Simulation summary

DFT-PBEsol gives Ag2PbBr4 in C2/m an E_f of -0.65 eV per atom.
DFT-PBEsol predicts that Mg8Ru4AlIn3 in Imm2 has an E_f of -0.06 eV per atom.
DFT-r2SCAN predicts that Al2SSe2 in Imm2 has an E_f of -1.09 eV per atom.
PET-MAD-S 1.6 (machine-learned potential) predicts that Cs4SrCaMg2Bi4 in I-42m has an E_f of -0.77 eV per atom.
r2SCAN+D3(BJ) predicts that a 2D sheet of PbCdBr2I2 in C2/m (1 monolayer) has an E_f of -1.03 eV per atom.
BLYP predicts that Sn2PbCdS4 in P4/mmm has an E_f of -0.52 eV per atom.
r2SCAN+D3(BJ) predicts that BaMgSeSO8 in R3 (remark: doubtful: it includes the strain energy of another functional's geometry) has an E_f of -2.01 eV per atom.
r2SCAN+SOC gives Zr6SiSb2 in P-62m (remark: doubtful: it includes the strain energy of another functional's geometry) an E_f of -0.82 eV per atom.
r2SCAN+SOC gives Ti5Ru6Al in Immm (remark: doubtful: it includes the strain energy of another functional's geometry) an E_f of -0.87 eV per atom.
r2SCAN+D3(BJ) gives Ag4TeO4S in P2_13 an E_f of -0.77 eV per atom.
MS0 predicts that Ti4MnAu3 in P4/mmm has an E_f of -0.56 eV per atom.
DFT-PBEsol predicts that Ba2SeS3 in P1 has an E_f of -1.47 eV per atom.
r2SCAN+D3(BJ)-ATM predicts that CuGe3As4 in Pmn2_1 (remark: doubtful: it includes the strain energy of another functional's geometry) has an E_f of 0.02 eV per atom.
DFT-r2SCAN predicts that V4ZnGeC2 in P-6m2 has an E_f of -0.50 eV per atom.
HSE06+D3(BJ) gives a sheet of VSnS4 in Pmn21 (1 layer) (remark: doubtful: it includes the strain energy of another functional's geometry) an E_f of -0.66 eV per atom.
HSE06+D3(BJ) gives ZrSn3Te4S4 in P2/m (remark: doubtful: it includes the strain energy of another functional's geometry) an E_f of -0.56 eV per atom.